Within r2SCAN meta-GGA, NbW3 (space group P4/mmm) is found to have a ΔE_f of -0.06 eV/atom.
Within r2SCAN meta-GGA, AgTl4AlSe8 (space group P-42m) is found to have a ΔE_f of -0.38 eV/atom.
Within GGA-PBEsol, Ga2SeTe2 (space group Imm2) is found to have a ΔE_f of -0.36 eV/atom.
TaRh (space group Pnma) was studied in GGA-PBEsol, where its ΔE_f equals -0.44 eV/atom.
Within PET-OMAD-S (machine-learned potential), KAlS2 (space group C2/c) is found to have a ΔE_f of -1.29 eV/atom.
KDyTe2 (space group R-3m) was studied in SevenNet-l3i5 (machine-learned potential), where its ΔE_f equals -1.42 eV/atom.
Hg4Te3Se (space group Pm) was studied in PET-OMat-S+D3(BJ) (machine-learned potential), where its ΔE_f equals -0.08 eV/atom.
Within r2SCAN+D3(BJ), MoVSe4 (space group P-6m2) is found to have a ΔE_f of -0.79 eV/atom.
NbV2Ga3 (space group C2/m) was studied in DFT-LDA, where its ΔE_f equals -0.24 eV/atom.
Within GGA-PBEsol, ScPtAgIn (space group F-43m) is found to have a ΔE_f of -0.67 eV/atom.
Within HSE06 hybrid DFT, TaRhIr2 (space group P4/mmm) (remark: doubtful: it includes the strain energy of another functional's geometry) is found to have a ΔE_f of -0.85 eV/atom.
SnGe3Se2Te2 (space group Cm) was studied in SG4, where its ΔE_f equals -0.22 eV/atom.